* a-InGaZnO4 (low density, 5.53 g/cc), O vacancy (charge +1; the missing O was bonded to 2 In and 1 Ga; nearest metals In at 2.0 Å, In at 2.2 Å, Ga at 2.8 Å, Zn at 3.8 Å and Zn at 4.0 Å): HSE (remark: not checked against measurements; a learned potential made the glass) energy relative to the mean of the two neighbouring charge states (positive if this form is never stable) 0.92 eV
* amorphous indium-zinc oxide (1:5 In:Zn), O atom (bonded to 2 In and 2 Zn; 3.10 Å from the defect) at an O vacancy (charge +2; the missing O was bonded to 3 In; nearest metals In at 2.1 Å, In at 2.3 Å, In at 2.9 Å, Zn at 2.9 Å and Zn at 3.1 Å): r²SCAN (remark: such values missed their lab check; a learned potential made the glass; includes a lasting rearrangement of the glass) quadrupole coupling C_Q of ¹⁷O -2.06 MHz, field-gradient asymmetry η 0.38
* CuAu-I ordered In0.5Ga0.5As (P-4m2), O atom occupying an As lattice site (O_As), an ordered alloy, in its lowest form at each charge: HSE (remark: not checked against measurements) lowest principal value of the elastic dipole (positive if it expands the crystal) (charge +1, Fermi level at the valence band top) -10.3 eV, middle principal value of the elastic dipole (positive if it expands the crystal) (charge +1, Fermi level at the valence band top) -7.7 eV, highest principal value of the elastic dipole (positive if it expands the crystal) (charge +1, Fermi level at the valence band top) 4.0 eV
* zinc-blende-type GaN alloyed with Zn and Si at cation fractions of 4.17% and 4.17%, respectively, stress-free, one quasi-random Ga44Zn2Si2N48 cell: r²SCAN (remark: not checked against measurements) energy relative to the wurtzite phase 18.4 meV per formula unit